Calculations on ZrAgAu (space group P-6m2) with r2SCAN meta-GGA yield a free-carrier plasma frequency of 5.28 eV, an rms band velocity at the Fermi level of 5.56 ×10⁵ m/s, a bulk resistivity × electron mean free path of 10.4 ×10⁻¹⁶ Ω m², a minimum plasma frequency of 4.83 eV, a largest intraband plasma frequency of 6.08 eV and an electrical resistivity times electron mean free path (ρ·λ) for transport along the best axis of 7.95 ×10⁻¹⁶ Ω m².
With r2SCAN meta-GGA, we obtain for triclinic intermetallic Ni<sub>4</sub>Pt<sub>5</sub> (space group P1, #1) a free-carrier plasma frequency of 4.25 eV, an rms band velocity at the Fermi level of 3.56 ×10⁵ m/s, a bulk resistivity × electron mean free path of 12.0 ×10⁻¹⁶ Ω m², a minimum plasma frequency of 3.91 eV, a largest intraband plasma frequency of 4.55 eV and an electrical resistivity times electron mean free path (ρ·λ) for transport along the best axis of 10.8 ×10⁻¹⁶ Ω m².
With r2SCAN meta-GGA, we obtain for hexagonal intermetallic Y<sub>10</sub>RuAl<sub>3</sub> (space group P6<sub>3</sub>/mmc, #194) a free-carrier plasma frequency of 1.54 eV, an rms band velocity at the Fermi level of 1.80 ×10⁵ m/s, a bulk resistivity × electron mean free path of 41.3 ×10⁻¹⁶ Ω m², a minimum plasma frequency of 1.33 eV, a largest intraband plasma frequency of 1.64 eV and an electrical resistivity times electron mean free path (ρ·λ) for transport along the best axis of 37.2 ×10⁻¹⁶ Ω m².
Calculations on Sr2Cu3AgSb4 (space group P-4m2) with r2SCAN meta-GGA yield a free-carrier plasma frequency of 4.40 eV, an rms band velocity at the Fermi level of 7.46 ×10⁵ m/s, a bulk resistivity × electron mean free path of 20.5 ×10⁻¹⁶ Ω m², a minimum plasma frequency of 2.32 eV, a largest intraband plasma frequency of 5.14 eV and an electrical resistivity times electron mean free path (ρ·λ) for transport along the best axis of 15.6 ×10⁻¹⁶ Ω m².